DFT results

| formula | symmetry | case | theory | result |
|---|---|---|---|---|
| ordered Ta0.8Nb0.2Re | I4/mmm | (1 0 0) facet | r²SCAN | surface energy per unit area 3.40 J m-2 |
| Ga5ZnZr2 | I-4m2 | (1 1 6) facet | r²SCAN | surface energy per unit area 1.33 J m-2 |
| S24Sc4Zr9 | C2/m | - | r²SCAN+rVV10 | net magnetic moment μ 0.00 μB/atom |
| Dy15AsO24 | P1 | - | r²SCAN | cell volume per atom 14.9 A^3/atom |
| As2O7Sn | P21 | - | r²SCAN | bulk elastic modulus 51 GPa |
| SiOS3 | P31 | N on O's site | the study of a defect (r²SCAN+rVV10, against HSE06's band edges) | ΔHf of the defect at EF = E_VBM + Eg/2 in its most favorable growth limit 1.82 eV |
| B2FeMn2 | P4/mbm | - | r²SCAN | cell volume per atom 8.9 A^3/atom |
| GdMgSn | I4/mmm | (0 0 1) facet | r²SCAN | surface energy per unit area 0.77 J m-2 |